According to HSE06-D3//r2SCAN+rVV10, CF2 adsorbed on Ge(100)-(2×1), with one SH and one H on each dimer, and every SH on the same side of the row (coverage 0.78 per nm², intact) (remark: not checked against measurements; at best metastable, as a reacted form is lower in r2SCAN+rVV10) has an adsorption energy (negative if bound) of -0.20 eV.
At the harmonic transition-state theory on optB88-vdW//rev-vdW-DF2 level, H loss from cyclo[CH$_{2}$CH$_{2}$CH$_{2}$CH$_{2}$CH$_{2}$]* to the surface, giving cyclo[CH$_{2}$CH$_{2}$CH$_{2}$CH$_{2}$CH]* + H*, on Ir(100) (remark: the same calculation in rev-vdW-DF2 missed its lab check on barriers) shows a log10 of the forward rate constant in s⁻¹ (200 °C) of 8.6, a log10 of the forward rate constant in s⁻¹ (300 °C) of 9.3, a log10 of the forward rate constant in s⁻¹ (400 °C) of 9.9, a log10 of the backward rate constant in s⁻¹ (300 °C, per site at unit coverages) of 6.3 and a log10 of the reaction probability per collision from the gas (300 °C) of -0.4.